Calculations on tetragonal ErCrCoSi₂ (P4/nmm) with DFT-PBEsol yield a K_0 of 146 GPa. With DFT-HSE06, we obtain for orthorhombic KNaMoO₄ (Pnma) a mean atomic volume of 17 Å^3/atom.